{"formula": "Ta2NiAl3", "sg": "No. 166", "case": "In_Al, 1 in 12", "xc": "HSE06", "substitutional energy [eV]": 1.60}
{"formula": "SrMgAu2Ge2", "sg": "No. 12", "case": "In_Au, 1 in 8", "xc": "r²SCAN", "remark": "doubtful", "substitutional energy [eV]": 0.85}
{"formula": "zinc-blende AlAs", "sg": "F-43m", "case": "Cl substituting for As, 1 in 27", "xc": "r²SCAN", "remark": "doubtful", "substitutional energy [eV]": 2.30}
{"formula": "Ga7AlTe2Se6", "sg": "P3m1", "case": "Cd substituting for Ga (site 3 of 7), 1 in 28", "xc": "PET-OMat-S (machine-learned potential)", "remark": "doubtful: it includes the strain energy of another functional's geometry", "substitutional energy [eV]": 0.82}
{"formula": "TaCo2", "sg": "Fd-3m", "case": "Li substituting for Ta, 1 in 8", "xc": "r²SCAN", "remark": "doubtful: it includes the strain energy of another functional's geometry", "substitutional energy [eV]": 0.80}
{"formula": "ZrIr2In", "sg": "No. 123", "case": "Hf_Zr, 1 in 8", "xc": "PBEsol", "substitutional energy [eV]": -0.10}
{"formula": "CdHgTe2", "sg": "No. 156", "case": "S_Te (site 4 of 6), 1 in 24", "xc": "SevenNet-0 (machine-learned potential)", "substitutional energy [eV]": 0.28}
{"formula": "diaboleite (H4Pb2CuO4Cl2)", "case": "Se_Cl (1-fold site), 1 in 4", "xc": "r²SCAN", "substitutional energy [eV]": 2.50}
{"formula": "HfPtAl", "sg": "No. 190", "case": "Zr_Hf, 1 in 12", "xc": "PET-OMAD-S (machine-learned potential)", "substitutional energy [eV]": -0.05}
{"formula": "Zn4Se3Te", "sg": "Pmm2", "case": "I substituting for Te, 1 in 4", "xc": "rVV10", "substitutional energy [eV]": 0.20}
{"formula": "MgZr4Cu", "sg": "No. 123", "case": "Al_Mg, 1 in 4", "xc": "PET-OMat-S (machine-learned potential)", "substitutional energy [eV]": -0.65}
{"formula": "In2Ga5P2As5", "sg": "No. 1", "case": "Cd_In (next to 4 As), 1 in 4", "xc": "r²SCAN", "remark": "doubtful", "substitutional energy [eV]": 0.85}
{"formula": "B11 TiAu", "sg": "No. 129", "case": "Cd_Au, 1 in 16", "xc": "r²SCAN", "substitutional energy [eV]": 0.78}
{"formula": "Ni5GaSe8", "sg": "I-4m2", "case": "N substituting for Se (next to 1 Ga and 3 Ni), 1 in 16", "xc": "r²SCAN", "substitutional energy [eV]": 2.10}
{"formula": "Ga4Al2PAs5", "sg": "R3", "case": "Sb substituting for P, 1 in 4", "xc": "PBEsol", "substitutional energy [eV]": 0.73}
{"formula": "Cr23C6", "sg": "Fm-3m", "case": "Mn substituting for Cr (3-fold site), 1 in 23", "xc": "LDA", "remark": "doubtful: it includes the strain energy of another functional's geometry", "substitutional energy [eV]": -0.13}
{"formula": "Zr3SSe4Te", "sg": "No. 156", "case": "I_S, 1 in 4", "xc": "r²SCAN+D3(BJ)", "substitutional energy [eV]": 0.95}
{"formula": "GeBi2Te4", "sg": "No. 166", "case": "P_Bi, 1 in 8", "xc": "mBEEF", "remark": "doubtful: it includes the strain energy of another functional's geometry", "substitutional energy [eV]": 1.18}
{"formula": "MoOCl3", "sg": "No. 5", "case": "P_O, 1 in 6", "xc": "r²SCAN+rVV10", "substitutional energy [eV]": 4.44}
{"formula": "CaPt7Sb2P2", "sg": "No. 139", "case": "Pb_Sb, 1 in 4", "xc": "r²SCAN+SOC", "remark": "doubtful: it includes the strain energy of another functional's geometry", "substitutional energy [eV]": 0.39}
{"formula": "Ga2Al6N7P", "sg": "No. 156", "case": "Mg_Al (site 6 of 6), 1 in 18", "xc": "PET-OMAD-S (machine-learned potential)", "substitutional energy [eV]": 1.07}
{"formula": "Ga5Al2P4Sb3", "sg": "No. 8", "case": "S_Sb (site 2 of 3), 1 in 9", "xc": "PBEsol", "remark": "doubtful", "substitutional energy [eV]": -0.65}
{"formula": "KNa2VO4", "sg": "No. 121", "case": "Cs_Na, 1 in 8", "xc": "PBEsol", "substitutional energy [eV]": 0.58}
{"formula": "Sc2S", "sg": "No. 186", "case": "Se_S, 1 in 8", "xc": "PBEsol", "substitutional energy [eV]": 0.91}
{"formula": "MgLaRu", "sg": "P31m", "case": "Au substituting for Ru (next to 3 La and 6 Mg), 1 in 9", "xc": "r²SCAN+rVV10", "substitutional energy [eV]": -2.29}
{"formula": "HgZn3Se2Te2", "sg": "No. 160", "case": "Fe_Zn (site 2 of 3), 1 in 12", "xc": "r²SCAN", "remark": "doubtful: the run may have ended in a false, metastable or unconverged electronic or spin state", "substitutional energy [eV]": 1.32}
{"formula": "ZrTiSe2Te2", "case": "Br_Te (site 4 of 4) in a sheet, 1 in 12", "xc": "HSE06", "remark": "doubtful: it includes the strain energy of another functional's geometry", "substitutional energy [eV]": -0.77}
{"formula": "La4GePTe2", "sg": "No. 10", "case": "S_P, 1 in 4", "xc": "PBEsol", "substitutional energy [eV]": -1.20}
{"formula": "Sr9CaSi6", "sg": "No. 12", "case": "Sc_Sr (4-fold site), 1 in 18", "xc": "r²SCAN", "substitutional energy [eV]": 0.15}
{"formula": "Sc3S4", "sg": "No. 2", "case": "Se_S (4-fold site), 1 in 16", "xc": "r²SCAN+D3(BJ)-ATM", "substitutional energy [eV]": 0.59}
{"formula": "Al3N2P", "sg": "No. 119", "case": "Ge_P, 1 in 9", "xc": "BEEF-vdW", "substitutional energy [eV]": 2.46}
{"formula": "MoN", "sg": "No. 156", "case": "Br_N, 1 in 18", "xc": "PBEsol", "substitutional energy [eV]": 6.22}